Calculated properties

As measured, B2O3 (amorphous) has a Young's modulus of 17 GPa. As measured, B2O3 (amorphous, glass) has a shear modulus of 6.55 GPa (298 K). Within r2SCAN+rVV10, B2O3 (Cmcm) is found to have a modulus of rigidity (G) of 47.3 GPa and a tensile modulus of 112 GPa.